We ran hybrid DFT (HSE06) on orthorhombic ordered Cd0.5Zn0.5Se0.5Te0.5 in #24 and found that its calculated max. energy gap near E_F is 1.704 eV and its calculated energy gap between occupied and unoccupied states is 1.704 eV. We ran PET-MAD-S 1.6 (machine-learned potential) on a neutral Y self-interstitial in hexagonal Pd2YSi in #194 (supercell size: 32 atoms, reference: pure elements) and found that its ΔE_f is 1.7 eV. We ran HSEsol on Hf2NbCN2 in I4mm and found that its calculated VBM–CBM gap is 0.0 eV. When hcp tin(11-20) in #194 (t_film = 10.1 Å) is calculated with DFT-PBEsol, the workfunction is 4.0 eV. When Sn (phase not stated) is measured, the work function is 4.42 eV (relatively uncertain value, contact potential difference).